Formula	System	Functional	Remark	Reaction energy for dissociation at 0 K [eV]
the gas-phase dissociation RhI4⁻ → RhI3 + I⁻	-	ωB97M-V//ωB97X-D3(BJ)	not checked against measurements; a ground state's spin is unsure	2.44
dissociation of NbFCl4⁻ into NbCl4⁻ and F in the gas phase	-	ωB97M-V//ωB97X-D3(BJ)	not checked against measurements	5.11
AsBr2 + O⁺ dissociation channel of the isolated, rearranged AsOBr2⁺ ion	-	ωB97M-V//ωB97X-D3(BJ)	not checked against measurements	8.15
the gas-phase dissociation Mo(CO)2(PMe3)⁺ → Mo(CO)(PMe3)⁺ + CO	-	ωB97M-V//ωB97X-D3(BJ)	not checked against measurements; far from the other functionals	1.31
gas-phase release of a singly charged iodine cation from SnBrI2⁺ to form SnBrI	-	ωB97M-V//ωB97X-D3(BJ)	not checked against measurements	3.31
gas-phase dissociation Ge(CH2tBu)Cl3⁺ → GeCl3⁺ + CH2tBu	-	ωB97M-V//ωB97X-D3(BJ)	not checked against measurements; the ion is at best metastable	1.91
dissociation of GaCl2Br⁻ into GaCl2⁻ and Br in the gas phase	-	ωB97M-V//ωB97X-D3(BJ)	not checked against measurements	2.31
the gas-phase dissociation WI3⁺ → WI2⁺ + I	-	ωB97M-V//ωB97X-D3(BJ)	not checked against measurements; a ground state's spin is unsure	2.94
O⁻ + FeF dissociation channel of isolated FeOF⁻	-	ωB97M-V//ωB97X-D3(BJ)	not checked against measurements; unsure, as CCSD(T) disagrees; a ground state's spin is unsure	5.31
the gas-phase dissociation GeMeF3⁻ → GeF3 + CH3⁻	-	ωB97M-V//ωB97X-D3(BJ)	not checked against measurements	4.04
gas-phase dissociation SnMe2Br2⁻ → SnMeBr2 + CH3⁻	-	ωB97M-V//ωB97X-D3(BJ)	not checked against measurements	4.14
I⁻ + POI dissociation channel of isolated POI2⁻	-	ωB97M-V//ωB97X-D3(BJ)	not checked against measurements	1.37
gas-phase dissociation GeMeEt⁺ → GeEt + CH3⁺	-	ωB97M-V//ωB97X-D3(BJ)	not checked against measurements	4.78
the gas-phase dissociation nBuOH⁺ (rearranged) → nPr⁺ (rearranged) + CH2OH	parent molecule: 1-butanol	ωB97M-V//ωB97X-D3(BJ)	not checked against measurements	1.29
gas-phase dissociation CuH(acac)⁻ → CuH⁻ + acac	acac: acetylacetonato	ωB97M-V//ωB97X-D3(BJ)	not checked against measurements; the double hybrid and the other functionals disagree	4.14
gas-phase dissociation Hf(NMe2)(OEt)⁺ → Hf(NMe2) + OEt⁺ (rearranged)	-	ωB97M-V//ωB97X-D3(BJ)	not checked against measurements	5.38
Cl⁻ + GeCl2(NiPr2) dissociation channel of isolated GeCl3(NiPr2)⁻	-	ωB97M-V//ωB97X-D3(BJ)	not checked against measurements	1.57
the gas-phase dissociation SiH(NH2)3⁺ → SiH(NH2)2⁺ + NH2	-	ωB97M-V//ωB97X-D3(BJ)	not checked against measurements	1.77
the gas-phase dissociation Ge(OH)(OiPr)⁺ → Ge(OH) + OiPr⁺ (rearranged)	-	ωB97M-V//ωB97X-D3(BJ)	not checked against measurements	0.44
the gas-phase dissociation SiCl3(NEtMe)⁺ → SiCl2(NEtMe)⁺ + Cl	-	ωB97M-V//ωB97X-D3(BJ)	not checked against measurements	2.85
gas-phase dissociation Mo(MeCp)(NO)⁻ → Mo(MeCp) + NO⁻	-	ωB97M-V//ωB97X-D3(BJ)	not checked against measurements	4.38
O⁻ + TaCl3 dissociation channel of isolated TaOCl3⁻	-	ωB97M-V//ωB97X-D3(BJ)	not checked against measurements; a ground state's spin is unsure; spin-contaminated	8.12
CF3 neutral loss (Si(CF3)F2⁻ → SiF2⁻, gas phase)	-	ωB97M-V//ωB97X-D3(BJ)	not checked against measurements	3.92
the gas-phase dissociation Rh(allyl)2⁺ → Rh(allyl) + allyl⁺	-	ωB97M-V//ωB97X-D3(BJ)	not checked against measurements	4.23